Pd6Au5Ge (Immm) by r2SCAN → ΔEf -0.2 eV per atom
SrSn3Se4 (P4/mmm), no spin by optB86b-vdW → ΔEf -0.9 eV per atom
CaAg3Ga2 (P6/mmm) by r2SCAN → ΔEf -0.2 eV per atom
InAs2Se6 (C2/c) by r2SCAN+rVV10 → ΔEf -0.2 eV per atom
Ti4CN (P21/c) by r2SCAN+rVV10 → ΔEf -1.1 eV per atom
RbTl(SO4)2 (R32) by r2SCAN+rVV10 → ΔEf -1.5 eV per atom
BaSbTe3 (P212121) by HSE06 → ΔEf -0.9 eV per atom
MnRhZn6 (P4/mmm) by r2SCAN → ΔEf -0.2 eV per atom
Sr2Zr7O16 (R-3) by HSE06 → ΔEf -3.5 eV per atom
Ni2PdSi4 (R-3m) by r2SCAN → ΔEf -0.4 eV per atom
GaAl2N3 (Cmc21) by r2SCAN+rVV10 → ΔEf -1.4 eV per atom
In2V2O7 (Pnma) by r2SCAN+U+rVV10 → ΔEf -2.2 eV per atom
MgMoF6 (R-3) by r2SCAN+U → ΔEf -3.2 eV per atom
ScZr3N4 (Pm-3m) by PBEsol → ΔEf -2.0 eV per atom
CaZn10Al2 (Fmmm) by r2SCAN → ΔEf -0.1 eV per atom
inverse spinel FeGa2O4 (Imma) by r2SCAN → ΔEf -1.8 eV per atom
Y5CuTe4 (C2/m) by r2SCAN+rVV10 → ΔEf -1.3 eV per atom
AgAu4In (C2/m) by r2SCAN → ΔEf -0.1 eV per atom
chalcopyrite-type NaPN2 by r2SCAN → ΔEf -0.8 eV per atom
Pd5AlI2 (I4/mmm) by r2SCAN+rVV10 → ΔEf -0.4 eV per atom
CsMgScSe3 (Cmcm) by r2SCAN → ΔEf -1.7 eV per atom
Pb5Bi2Te8 (P-3m1) by r2SCANh → ΔEf -0.4 eV per atom
TiTaSe (P4/nmm) by vdW-DF-cx → ΔEf -0.8 eV per atom
ZrVO4 (I41/a) by r2SCAN+U → ΔEf -3.1 eV per atom